Simulation summary

1. AlAuB₄ (P6/mmm), lattice parameters set to MgAuB₄ values: r²SCAN mean distance to the nearest neighbour 2.036 Å, mean distance from the Al site to its 12 nearest neighbours 2.346 Å
2. InF3 (R-3c), -3% biaxial strain in the (0001) plane: r²SCAN mean distance to the nearest neighbour 2.082 Å, shortest distance from F to its first shell of neighbours 2.082 Å, longest distance from F to its first shell of neighbours 2.082 Å, strain normal to the (0001) plane 2.188 %
3. W2Si (P-31m), +2% biaxial strain in the (0001) plane, other dimensions held: r²SCAN mean distance to the nearest neighbour 2.448 Å, shortest distance from W to its first shell of neighbours 2.418 Å, longest distance from W to its first shell of neighbours 2.516 Å
4. Ga₂TeSe, freestanding sheet: r²SCAN mean distance to the nearest neighbour 2.505 Å, height between the outermost atoms 4.843 Å, lattice constant a 3.935 Å, mean distance from the Ga site to its 4 nearest neighbours 2.539 Å
5. TiTa₅Ge₃ (R3), +1.6% biaxial (0001) strain at constant perpendicular cell length: r²SCAN mean distance to the nearest neighbour 2.627 Å, shortest distance from Ti to its first shell of neighbours 2.614 Å, longest distance from Ti to its first shell of neighbours 2.886 Å
6. Pt₂In₃ (P3̄m1), under uniaxial strain of -3% in the [112̄0] direction, other dimensions fixed: r²SCAN mean distance to the nearest neighbour 2.718 Å, shortest distance from Pt to its first shell of neighbours 2.712 Å, longest distance from Pt to its first shell of neighbours 3.240 Å
7. PbO (Cmce), lattice parameters set to SnO values: r2SCAN+rVV10 mean distance to the nearest neighbour 2.254 Å, mean distance from the Pb site to its 4 nearest neighbours 2.335 Å
8. Pb₄HgO₅ (I4/m): GGA-PBEsol (remark: doubtful) mean distance to the nearest neighbour 2.320 Å
9. Mn₂RuGa (P4/mmm), lattice parameters set to Mn₂FeGa values: GGA-PBEsol mean distance to the nearest neighbour 2.486 Å, mean distance from the Ru site to its 12 nearest neighbours 2.556 Å
10. Ge4SiC (P3m1), -3% biaxial strain in the (0001) plane, other dimensions held: r²SCAN mean distance to the nearest neighbour 2.181 Å, shortest distance from Ge to its first shell of neighbours 1.999 Å, longest distance from Ge to its first shell of neighbours 2.382 Å
11. Sn₃PbO₈ (Immm), lattice parameters set to Mo₃PbO₈ values: r²SCAN mean distance to the nearest neighbour 2.060 Å, mean distance from the Sn site to its 6 nearest neighbours 2.072 Å
12. fcc Au, under uniaxial strain of +2.4% in the [110] direction, other dimensions fixed: r²SCAN mean distance to the nearest neighbour 2.918 Å, shortest distance from Au to its first shell of neighbours 2.918 Å, longest distance from Au to its first shell of neighbours 2.988 Å
13. ZrTa2Ti3Sn3 (Amm2), on the lattice of Hf2ZrTi3Sn3: r²SCAN mean distance to the nearest neighbour 2.809 Å, mean distance from the Ta site to its 11 nearest neighbours 3.111 Å
14. UCdO4 (R-3m), +4.5% biaxial strain in the (0001) plane: r²SCAN (remark: doubtful: two programs disagree under PBEsol) mean distance to the nearest neighbour 2.111 Å
15. α-cristobalite SiO₂, under +1.5% shear between [001] and [110]: HSE mean distance to the nearest neighbour 1.608 Å, shortest distance from Si to its first shell of neighbours 1.607 Å, longest distance from Si to its first shell of neighbours 1.611 Å
16. LiCdCl₃ (Cmc2₁), lattice parameters set to LiZnCl₃ values: r2SCAN+D3(BJ) mean distance to the nearest neighbour 2.398 Å, mean distance from the Cd site to its 4 nearest neighbours 2.456 Å
17. Ti₂PtAl₃ (Cmmm), under +3% shear between [100] and [010]: r²SCAN mean distance to the nearest neighbour 2.704 Å, shortest distance from Pt to its first shell of neighbours 2.686 Å, longest distance from Pt to its first shell of neighbours 2.830 Å
18. Mn₄NiC₂As (P6̄m2), +1.6% biaxial (112̄0) strain at constant perpendicular cell length: GGA-PBEsol mean distance to the nearest neighbour 2.104 Å, shortest distance from C to its first shell of neighbours 1.947 Å, longest distance from C to its first shell of neighbours 1.997 Å
19. Ga₂Al₃N₅ (Imm2), under +2.25% shear between [001] and [100]: HSE mean distance to the nearest neighbour 1.894 Å, shortest distance from Al to its first shell of neighbours 1.880 Å, longest distance from Al to its first shell of neighbours 1.904 Å
20. TiMo₃Se₂Te₆ (P3m1), -1.5% biaxial (0001) strain at constant perpendicular cell length: r2SCAN+rVV10 mean distance to the nearest neighbour 2.659 Å, shortest distance from Ti to its first shell of neighbours 2.519 Å, longest distance from Ti to its first shell of neighbours 2.773 Å
21. HfMoS₃Te (P3m1), lattice parameters set to HfZrS₃Te values: r2SCAN+rVV10 mean distance to the nearest neighbour 2.580 Å, mean distance from the Mo site to its 6 nearest neighbours 2.518 Å
22. C₄H₆Se₄ (P2₁/c), lattice parameters set to C₄H₆S₄ values: r2SCAN+D3(BJ) mean distance to the nearest neighbour 1.353 Å, mean distance from the Se site to its first shell of neighbours 1.866 Å
23. VCoGe (Pnma), +2% biaxial (100) strain at constant perpendicular cell length: r²SCAN mean distance to the nearest neighbour 2.411 Å, shortest distance from Ge to its first shell of neighbours 2.333 Å, longest distance from Ge to its first shell of neighbours 2.634 Å
24. pyrite-type PdSe₂, under +1.8% shear between [110] and [001]: r²SCAN mean distance to the nearest neighbour 2.464 Å, shortest distance from Pd to its first shell of neighbours 2.604 Å, longest distance from Pd to its first shell of neighbours 2.631 Å
25. IrCu₃ (C2/m), lattice parameters set to IrNi₃ values: r²SCAN mean distance to the nearest neighbour 2.512 Å, mean distance from the Cu site to its 12 nearest neighbours 2.545 Å
26. Ca₄N₂HCl (R3̄m), lattice parameters set to Sr₄N₂HCl values: r²SCAN mean distance to the nearest neighbour 2.676 Å, mean distance from the Ca site to its first shell of neighbours 2.688 Å
27. Hf₄Ir (Ibam), lattice parameters set to Hf₄Co values: GGA-PBEsol mean distance to the nearest neighbour 2.714 Å, mean distance from the Ir site to its 10 nearest neighbours 2.714 Å
28. HfGeO₄ (C2/m), lattice parameters set to TiGeO₄ values: r²SCAN mean distance to the nearest neighbour 1.862 Å, mean distance from the Hf site to its 6 nearest neighbours 1.990 Å
29. Nb7Cu (I4/mmm), +3.6% shear strain between [001] and [100]: r²SCAN mean distance to the nearest neighbour 2.763 Å, shortest distance from Cu to its first shell of neighbours 2.780 Å, longest distance from Cu to its first shell of neighbours 2.849 Å
30. Ti₄Pd₃Au (Pm), lattice parameters set to Zr₄Pd₃Au values: r²SCAN mean distance to the nearest neighbour 2.748 Å, mean distance from the Ti site to its 7 nearest neighbours 2.855 Å
31. Sn₇STe₆ (C2/m), lattice parameters set to Pb₇STe₆ values: r²SCAN mean distance to the nearest neighbour 3.103 Å, mean distance from the Sn site to its 6 nearest neighbours 3.232 Å
32. Rb₂Sn₂O₃ (R3̄m), under +3.6% shear between [11̄00] and [0001]: GGA-PBEsol mean distance to the nearest neighbour 2.332 Å, shortest distance from O to its first shell of neighbours 2.054 Å, longest distance from O to its first shell of neighbours 2.061 Å